DFT results

We ran r2SCAN+rVV10 on the reaction SiMe2(nOct)(NMe2) → SiMe2(nOct)* + NMe2* (SiMe2(nOct)(NMe2) = (dimethylamino)dimethyl(octyl)silane) on W (110), bare (surface cell area 1.48 nm²) (remark: crowded by its periodic images) and found that its Si–N separation at the saddle point for the bond that breaks is 2.24 Å and its lower bound on the saddle-point imaginary frequency is 118 1/cm.